Task: estimate the HSE06 hybrid DFT result for Ru$_3$Pt$_2$Ni (space group P4/mmm) ((100)-plane biaxial strain: +1.5%, cell clamped out of plane).
Answer: density of states N(E) averaged over approximately E$_F$ ± 0.2 eV 0.924 states/eV per atom, strain energy 12.69 meV atom⁻¹ and mean biaxial stress (tension positive) 9.559 GPa